First-principles data

| Compound | Functional | Remark | Result |
|---|---|---|---|
| Ta2O5-TiO2-GeO2 glass (26.4 mol% TiO2 and 18.6 mol% GeO2, balance Ta2O5) | r²SCAN+rVV10 | a learned potential made the glass | vibrational specific heat (harmonic, T = 100 K) 0.142 J g⁻¹ K⁻¹; vibrational specific heat (harmonic, T = 150 K) 0.210 J g⁻¹ K⁻¹; vibrational specific heat (harmonic, T = 200 K) 0.263 J g⁻¹ K⁻¹; vibrational specific heat (harmonic, T = 250 K) 0.303 J g⁻¹ K⁻¹; vibrational specific heat (harmonic, T = 300 K) 0.334 J g⁻¹ K⁻¹; vibrational specific heat (harmonic, T = 400 K) 0.375 J g⁻¹ K⁻¹ |
| C0.61B0.25H0.14 glass (2.478 g/cm3) | r²SCAN+rVV10 | a learned potential made the glass | vibrational specific heat (harmonic, T = 100 K) 0.126 J g⁻¹ K⁻¹; vibrational specific heat (harmonic, T = 150 K) 0.294 J g⁻¹ K⁻¹; vibrational specific heat (harmonic, T = 200 K) 0.490 J g⁻¹ K⁻¹; vibrational specific heat (harmonic, T = 250 K) 0.693 J g⁻¹ K⁻¹; vibrational specific heat (harmonic, T = 300 K) 0.889 J g⁻¹ K⁻¹; vibrational specific heat (harmonic, T = 400 K) 1.23 J g⁻¹ K⁻¹ |
| amorphous Ge42As24Se34 | r²SCAN+rVV10 | a learned potential made the glass | vibrational specific heat (harmonic, T = 500 K) 0.325 J g⁻¹ K⁻¹; vibrational specific heat (harmonic, T = 600 K) 0.327 J g⁻¹ K⁻¹ |
| Bi2O3-doped TiO2 glass (5.3 mol% Bi2O3) | r²SCAN+rVV10 | a learned potential made the glass | vibrational specific heat (harmonic, T = 500 K) 0.686 J g⁻¹ K⁻¹; vibrational specific heat (harmonic, T = 600 K) 0.711 J g⁻¹ K⁻¹ |
| amorphous Al86La8Y6 oxynitride with 30% N | r²SCAN+rVV10 | a learned potential made the glass | vibrational specific heat (harmonic, T = 500 K) 0.809 J g⁻¹ K⁻¹; vibrational specific heat (harmonic, T = 600 K) 0.849 J g⁻¹ K⁻¹ |
| amorphous Hf88La12 oxide | r²SCAN+rVV10 | a learned potential made the glass | vibrational specific heat (harmonic, T = 100 K) 0.120 J g⁻¹ K⁻¹; vibrational specific heat (harmonic, T = 150 K) 0.176 J g⁻¹ K⁻¹; vibrational specific heat (harmonic, T = 200 K) 0.219 J g⁻¹ K⁻¹; vibrational specific heat (harmonic, T = 250 K) 0.252 J g⁻¹ K⁻¹; vibrational specific heat (harmonic, T = 300 K) 0.275 J g⁻¹ K⁻¹; vibrational specific heat (harmonic, T = 400 K) 0.305 J g⁻¹ K⁻¹ |
| glassy Zr64Si36 | r²SCAN | a learned potential made the glass | vibrational specific heat (harmonic, T = 100 K) 0.202 J g⁻¹ K⁻¹; vibrational specific heat (harmonic, T = 150 K) 0.267 J g⁻¹ K⁻¹; vibrational specific heat (harmonic, T = 200 K) 0.302 J g⁻¹ K⁻¹; vibrational specific heat (harmonic, T = 250 K) 0.321 J g⁻¹ K⁻¹; vibrational specific heat (harmonic, T = 300 K) 0.333 J g⁻¹ K⁻¹; vibrational specific heat (harmonic, T = 400 K) 0.346 J g⁻¹ K⁻¹ |
| amorphous Zr76Ta24 oxide | r²SCAN+rVV10 | a learned potential made the glass | vibrational specific heat (harmonic, T = 100 K) 0.157 J g⁻¹ K⁻¹; vibrational specific heat (harmonic, T = 150 K) 0.244 J g⁻¹ K⁻¹; vibrational specific heat (harmonic, T = 200 K) 0.311 J g⁻¹ K⁻¹; vibrational specific heat (harmonic, T = 250 K) 0.361 J g⁻¹ K⁻¹; vibrational specific heat (harmonic, T = 300 K) 0.398 J g⁻¹ K⁻¹; vibrational specific heat (harmonic, T = 400 K) 0.445 J g⁻¹ K⁻¹ |
| Ge0.3Se0.3S0.4 glass | r²SCAN+rVV10 | a learned potential made the glass | vibrational specific heat (harmonic, T = 500 K) 0.412 J g⁻¹ K⁻¹; vibrational specific heat (harmonic, T = 600 K) 0.417 J g⁻¹ K⁻¹ |
| Sn0.59Zn0.41O1.59 glass | r²SCAN+rVV10 | a learned potential made the glass | vibrational specific heat (harmonic, T = 500 K) 0.475 J g⁻¹ K⁻¹; vibrational specific heat (harmonic, T = 600 K) 0.490 J g⁻¹ K⁻¹ |
| Al0.57B0.43O1.5 glass | r²SCAN+rVV10 | a learned potential made the glass | vibrational specific heat (harmonic, T = 500 K) 1.10 J g⁻¹ K⁻¹; vibrational specific heat (harmonic, T = 600 K) 1.17 J g⁻¹ K⁻¹ |
| glassy Co81B10P9 | r²SCAN | a learned potential made the glass | vibrational specific heat (harmonic, T = 100 K) 0.231 J g⁻¹ K⁻¹; vibrational specific heat (harmonic, T = 150 K) 0.322 J g⁻¹ K⁻¹; vibrational specific heat (harmonic, T = 200 K) 0.374 J g⁻¹ K⁻¹; vibrational specific heat (harmonic, T = 250 K) 0.406 J g⁻¹ K⁻¹; vibrational specific heat (harmonic, T = 300 K) 0.426 J g⁻¹ K⁻¹; vibrational specific heat (harmonic, T = 400 K) 0.449 J g⁻¹ K⁻¹ |
| Te50As31Se19 glass | r²SCAN+rVV10 | a learned potential made the glass | vibrational specific heat (harmonic, T = 100 K) 0.190 J g⁻¹ K⁻¹; vibrational specific heat (harmonic, T = 150 K) 0.216 J g⁻¹ K⁻¹; vibrational specific heat (harmonic, T = 200 K) 0.227 J g⁻¹ K⁻¹; vibrational specific heat (harmonic, T = 250 K) 0.233 J g⁻¹ K⁻¹; vibrational specific heat (harmonic, T = 300 K) 0.236 J g⁻¹ K⁻¹; vibrational specific heat (harmonic, T = 400 K) 0.240 J g⁻¹ K⁻¹ |
| glassy W50Nb32Ni18 | r²SCAN | a learned potential made the glass; some cells are partly ordered | vibrational specific heat (harmonic, T = 500 K) 0.185 J g⁻¹ K⁻¹; vibrational specific heat (harmonic, T = 600 K) 0.186 J g⁻¹ K⁻¹ |
| amorphous Si8Se78Te14 | r²SCAN+rVV10 | a learned potential made the glass | vibrational specific heat (harmonic, T = 100 K) 0.217 J g⁻¹ K⁻¹; vibrational specific heat (harmonic, T = 150 K) 0.252 J g⁻¹ K⁻¹; vibrational specific heat (harmonic, T = 200 K) 0.271 J g⁻¹ K⁻¹; vibrational specific heat (harmonic, T = 250 K) 0.282 J g⁻¹ K⁻¹; vibrational specific heat (harmonic, T = 300 K) 0.288 J g⁻¹ K⁻¹; vibrational specific heat (harmonic, T = 400 K) 0.295 J g⁻¹ K⁻¹ |
| C0.53Si0.38H0.09 glass (2.538 g/cm3) | r²SCAN+rVV10 | a learned potential made the glass | vibrational specific heat (harmonic, T = 100 K) 0.162 J g⁻¹ K⁻¹; vibrational specific heat (harmonic, T = 150 K) 0.336 J g⁻¹ K⁻¹; vibrational specific heat (harmonic, T = 200 K) 0.506 J g⁻¹ K⁻¹; vibrational specific heat (harmonic, T = 250 K) 0.656 J g⁻¹ K⁻¹; vibrational specific heat (harmonic, T = 300 K) 0.783 J g⁻¹ K⁻¹; vibrational specific heat (harmonic, T = 400 K) 0.970 J g⁻¹ K⁻¹ |